Q: What does r²SCAN give for Ga2BNSb2 (Imm2)?
A: The energy of formation is 0.14 eV per atom.

Q: What does r²SCAN give for Mg5CdTeS2Se3 (Pmm2)?
A: The energy of formation is -1.27 eV per atom.

Task: estimate the RPA@r²SCAN result for Ir2CuAl (P4mm).
Answer: energy of formation -0.21 eV per atom

Q: What does r²SCAN+SOC give for RuCu5 (R32)?
A: The energy of formation is 0.21 eV per atom.

Task: estimate the LDA result for Cs2Rb2TlBr5 (C2) (remark: doubtful: it includes the strain energy of another functional's geometry).
Answer: energy of formation -1.79 eV per atom

Task: estimate the HSE result for SrMgZn2H4F4 (Cmmm).
Answer: energy of formation -1.59 eV per atom

Q: What does PET-MAD-S 1.6 (machine-learned potential) give for Ca2Pt2Cd (Immm)?
A: The energy of formation is -0.90 eV per atom.

Task: estimate the RPA@r²SCAN result for Hf2RuNi (P4/mmm) (remark: doubtful: it includes the strain energy of another functional's geometry).
Answer: energy of formation -0.56 eV per atom

Q: What does r²SCAN give for inverse spinel Cd2SnO4 (Imma)?
A: The energy of formation is -1.52 eV per atom.

Q: What does r²SCAN give for InAl3Sb4 (Cm)?
A: The energy of formation is -0.26 eV per atom.

Q: What does PET-OMAD-S (machine-learned potential) give for Nb5W (Cmmm)?
A: The energy of formation is 0.00 eV per atom.

Q: What does HSE give for SrLaZn2Si2 (P-3m1) (remark: doubtful: it includes the strain energy of another functional's geometry)?
A: The energy of formation is -0.58 eV per atom.

Q: What does PET-MAD-S 1.6 (machine-learned potential) give for Y2ScInN4 (Cmmm)?
A: The energy of formation is -1.50 eV per atom.

Task: estimate the SevenNet-l3i5 (machine-learned potential) result for YAuSn (P6_3mc).
Answer: energy of formation -0.84 eV per atom

Task: estimate the r²SCAN+SOC result for KSr2InBr6 (R3).
Answer: energy of formation -2.08 eV per atom

Q: What does PET-OMAD-S (machine-learned potential) give for SrPdCuZn (R3m)?
A: The energy of formation is -0.37 eV per atom.

Task: estimate the GGA-PBEsol result for Ga6N2P3As (P3m1).
Answer: energy of formation -0.20 eV per atom

Task: estimate the MACE-MPA-0 (machine-learned potential) result for Ni2AlSi2 (P-3m1).
Answer: energy of formation -0.46 eV per atom

Task: estimate the vdW-DF-cx result for Hf2V3Ni (R-3m).
Answer: energy of formation -0.18 eV per atom

Task: estimate the MACE-MPA-0 (machine-learned potential) result for Nb2TaMo (Cmm2).
Answer: energy of formation -0.04 eV per atom

Q: What does N12 give for Li2Be2PAs (P-6m2)?
A: The energy of formation is -0.36 eV per atom.

Task: estimate the BEEF-vdW result for Sr2ZnCuO4 (Amm2).
Answer: energy of formation -1.90 eV per atom

Task: estimate the revTPSS result for KRbAuBr3Cl (Pm) (remark: doubtful: it includes the strain energy of another functional's geometry).
Answer: energy of formation -1.17 eV per atom

Task: estimate the HSE result for Cs2PbF2Cl2 (I4/mmm).
Answer: energy of formation -2.21 eV per atom